According to PBE0-D3(BJ), gaseous AsH2(NiPr2) has a molecular dipole of 1.03 D, a HOMO level of -6.12 eV, a calculated HOMO/LUMO gap, ΔE_H-L of 5.83 eV, a zero-point vibrational energy (ZPVE) of 553.5 kJ mol⁻¹, a S⦵(298 K) of 436 J/(mol K) and a calculated harmonic wavenumber of the strongest IR absorption band of 2079 cm-1.